Computed values

At the optB86b-vdW level, Ba2PdAl in R3m shows a mean atomic volume of 37.2 Å³/atom.
According to r²SCAN+rVV10, ZnBeSe2 in I-42d has a mean atomic volume of 19.6 Å³/atom.